First-principles data

tetragonal ditantalum silicide (Ta₂Si) (space group I4/mcm), (1 0 1)-oriented surface, 9.7 Å slab
functional: DFT (PBEsol)
mean nearest-neighbour distance: 2.566 Å
slab thickness d between the centres of the outermost atoms: 8.167 Å
separation of the closest pair of atoms: 2.512 Å

thorium palladium silicide (ThPd₂Si₂), thin film exposing the (100) face, about 10 Å thick, with iron in place of the outermost palladium
functional: DFT (PBEsol)
mean nearest-neighbour distance: 2.442 Å
out-of-plane distance between the outermost atoms: 8.739 Å
nearest-neighbour distance from a substitution site to the rest of the slab: 2.211 Å

CuPt-type In₀.₅Ga₀.₅As, (112̄0)-oriented surface, 6.2 Å slab
functional: DFT (PBEsol)
mean nearest-neighbour distance: 2.491 Å
slab thickness d between the centres of the outermost atoms: 4.810 Å
separation of the closest pair of atoms: 2.428 Å

ZnTe (space group F-43m), (110) surface, 13.0 Å film
functional: DFT (PBEsol)
mean nearest-neighbour distance: 2.594 Å
slab thickness d between the centres of the outermost atoms: 11.13 Å
separation of the closest pair of atoms: 2.573 Å

low cristobalite (silica), (0 0 1)-oriented surface, 12.4 Å slab
functional: DFT (PBE)
mean nearest-neighbour distance: 1.604 Å
slab thickness d between the centres of the outermost atoms: 11.63 Å
separation of the closest pair of atoms: 1.523 Å

monoclinic ordered InSe₀.₅S₀.₅ (space group Pm), freestanding sheet, layer number N = 1
functional: r²SCAN+D3(BJ)
mean nearest-neighbour distance: 2.555 Å
out-of-plane distance between the outermost atoms: 5.421 Å
unit-cell edge length a: 3.940 Å
unit cell dimension b: 6.814 Å

MnCoGe (space group P63/mmc), (11-20) surface, 6.0 Å film
functional: DFT (PBEsol)
mean nearest-neighbour distance: 2.405 Å
slab thickness d between the centres of the outermost atoms: 4.380 Å
separation of the closest pair of atoms: 2.328 Å

hexagonal IrCo intermetallic (space group P6₃/mmc), (101̄0)-oriented surface, 4.6 Å slab
functional: DFT (PBE)
remark: not the ground state
mean nearest-neighbour distance: 2.519 Å
slab thickness d between the centres of the outermost atoms: 3.360 Å
separation of the closest pair of atoms: 2.519 Å